Computed values

r²SCAN predicts that LaYCu2O2Se2 (P4mm, #99) has an electron mass (in the ab plane) of 0.29 m_e and an electron mass (along c) of 0.53 m_e. r2SCAN+rVV10 gives RbKSrCl4 (I4mm, #107) an electron mass (in the ab plane) of 0.47 m_e and an electron mass (along c) of 0.51 m_e. r2SCAN+U predicts that FeP2O7 (P-1, #2) has an electron mass (at 22° from [111]) of 39 m_e. r²SCAN gives K2Li2PdO4 (C2/m, #12) an electron mass (along c) of 1.9 m_e and an electron mass (along b) of 4.8 m_e. r²SCAN gives SrHo2CuO5 (Pnma, #62) an electron mass (along b) of 7.5 m_e and an electron mass (along a) of 13 m_e. r2SCAN+rVV10 predicts that BaTeS3 (Pna21) has an electron mass (along a) of 0.50 m_e, an electron mass (along b) of 0.52 m_e and an electron mass (along c) of 0.82 m_e. r2SCAN+rVV10 gives C8H8Cl4N4Pt (Cmce, #64) an electron mass (along a) of 1.4 m_e. r2SCAN+U predicts that BiCdFeO4 (Cmcm, #63) has an electron mass (along c) of 0.97 m_e, an electron mass (along b) of 2.4 m_e and an electron mass (along a) of 5.9 m_e. r2SCAN+U gives Rb3CoO3 (P63/m, #176) an electron mass (in the ab plane) of 0.53 m_e and an electron mass (along c) of 0.75 m_e. r2SCAN+rVV10 predicts that K2BaCdBiSb (Pmc21) has an electron mass (along a) of 0.067 m_e, an electron mass (along c) of 0.097 m_e and an electron mass (along b) of 0.13 m_e. r2SCAN+rVV10 predicts that ordered Rb3AuBr1.5Cl0.5 (C2/m, #12) has an electron mass (along b) of 0.58 m_e, an electron mass (at 22° from the normal to the ab plane) of 0.64 m_e and an electron mass (along [10−1]) of 1.5 m_e. r2SCAN+U predicts that Ca2MnAl2Si3O13 (P21/m) has an electron mass (along b) of 10 m_e. r²SCAN predicts that ordered Sr0.5Ca0.5UO4 (R-3m, #166) has an electron mass (in the ab plane) of 2.7 m_e. r2SCAN+rVV10 gives C8H10N4O4 (P-1, #2) an electron mass (at 23° from [011]) of 2.4 m_e, an electron mass (at 12° from b) of 8.0 m_e and an electron mass (at 11° from the normal to the bc plane) of 21 m_e. r²SCAN predicts that Mg3Al14O24 (Cm, #8) has an electron mass (at 20° from a) of 0.40 m_e, an electron mass (along b) of 0.41 m_e and an electron mass (at 20° from the normal to the ab plane) of 0.41 m_e. r²SCAN predicts that RbYSiO4 (P21/m, #11) has an electron mass (along b) of 0.47 m_e, an electron mass (at 6° from [10−1]) of 0.53 m_e and an electron mass (at 23° from the normal to the bc plane) of 0.59 m_e. r2SCAN+rVV10 predicts that AcGaS3 (C2/m, #12) has an electron mass (along b) of 0.46 m_e, an electron mass (at 5° from [10−1]) of 0.48 m_e and an electron mass (at 25° from the normal to the ab plane) of 0.67 m_e. r²SCAN gives KAcPtO3 (C2/m, #12) an electron mass (along b) of 0.14 m_e and an electron mass (along a) of 2.7 m_e. r2SCAN+rVV10 gives CsMgInAs2 (C2/m, #12) an electron mass (along b) of 0.11 m_e, an electron mass (at 18° from the normal to the bc plane) of 0.28 m_e and an electron mass (at 18° from c) of 0.33 m_e. r2SCAN+U gives Li4Ni3Fe(PO4)4 (Pm) an electron mass (along b) of 3.1 m_e. r2SCAN+rVV10 gives ordered W0.5Mo0.5S2 (P-3m1, #164) an electron mass (in the ab plane) of 0.54 m_e and an electron mass (along c) of 5.1 m_e. r²SCAN gives Li2ScGaCl6 (R3, #146) an electron mass (in the ab plane) of 6.8 m_e and an electron mass (along c) of 6.1 m_e. r²SCAN predicts that Ca2WO5 (Pnma, #62) has an electron mass (along b) of 0.50 m_e, an electron mass (along a) of 5.9 m_e and an electron mass (along c) of 8.1 m_e. r2SCAN+rVV10 gives Ag2CdSiTe2Se2 (C2) an electron mass (at 5° from the normal to the ab plane) of 0.12 m_e, an electron mass (along b) of 0.12 m_e and an electron mass (at 5° from a) of 0.14 m_e. r2SCAN+rVV10 predicts that C13H18ClNO2S (P-1, #2) has an electron mass (at 8° from [11−1]) of 7.5 m_e and an electron mass (at 31° from [1−11]) of 17 m_e. r2SCAN+rVV10 gives Cd2Zn2TeSe3 (C2) an electron mass (at 31° from the normal to the ab plane) of 0.11 m_e, an electron mass (along b) of 0.12 m_e and an electron mass (at 31° from a) of 0.12 m_e. r2SCAN+U+rVV10 gives FeTa2F12 (P-1, #2) an electron mass (at 13° from [1−11]) of 7.6 m_e, an electron mass (at 15° from [1−10]) of 9.6 m_e and an electron mass (at 17° from [110]) of 41 m_e. r²SCAN predicts that RbKCrO4 (P21/m, #11) has an electron mass (along b) of 6.9 m_e, an electron mass (along a) of 8.9 m_e and an electron mass (normal to the ab plane) of 22 m_e. r²SCAN gives Cu2(SO4)3 (R-3) an electron mass (in the ab plane) of 5.9 m_e and an electron mass (along c) of 18 m_e. r2SCAN+rVV10 predicts that CaSn3Te4 (I4/mmm) has an electron mass (in the ab plane) of 0.17 m_e and an electron mass (along c) of 0.13 m_e. r²SCAN predicts that SrCrTeO6 (P-31c, #163) has an electron mass (in the ab plane) of 32 m_e. r²SCAN gives RbHg(OCN)3 (Pnma, #62) an electron mass (along b) of 2.5 m_e, an electron mass (along c) of 3.9 m_e and an electron mass (along a) of 7.6 m_e.